First-principles data

Within optB88-vdW, Sn2CGe in Pm (at 6 GPa) is found to have a V/N of 19.2 Å3/atom.
Within PET-MAD-S 1.6 (machine-learned potential), Ti$_{2}$VCN$_{2}$ in C2 (C2 configuration) is found to have a V/N of 9.4 Å3/atom.